Simulation summary

* titanium vanadium oxide (TiV2O4) [Fd-3m]: r2SCAN+U formation energy per atom -2.7 eV atom⁻¹